Simulation summary

Within transition-state theory on rev-vdW-DF2//r²SCAN+rVV10 (no better than guessing on published processes), the initial uptake of tricarbonyl(cycloheptatriene)molybdenum after the inhibitor acetic acid (100 Pa; a full layer wherever it stays) on uncovered TiN(100) compared with amorphous SiO2 having an OH density of 4.1 nm⁻² (precursor partial pressure 10 Pa) (remark: this method missed its lab check on sticking probabilities; first steps on ideal surfaces, not a film's selectivity; one patch of a glass that a learned potential made; the slab has a lower form; this approach missed its lab check on selectivity; uptake on SiO2 may be too high; uptake on TiN(100) may be too low) is found to have a log10 of the uptake rate on TiN(100) over that on SiO2 (150 °C) of -33.5.